Calculated properties

According to GFN1-xTB (tight binding), CuPt-ordered Ga2PAs has a mean atomic volume of 23.2 Å³/atom.

According to GGA-PBEsol, FeCoNi2 (space group Pmm2) has a calculated density of 9.037 g/cm³, a mean distance to the closest neighbouring atom of 2.456 Å, a lattice parameter a of 3.483 Å, a lattice parameter b of 3.511 Å, a lattice constant c of 10.47 Å and an average of the 12 shortest interatomic distances from the Co site of 2.470 Å.

According to GGA-PBEsol, FeCo2Pd4 (space group R-3m) has a magnetic moment of 1.13 Bohr magnetons per atom.

At the GGA-PBE level, CaBaZr2O6 (space group Amm2) (remark: doubtful) shows a directionally averaged hole effective mass (harmonic mean) of 2.215 m_e.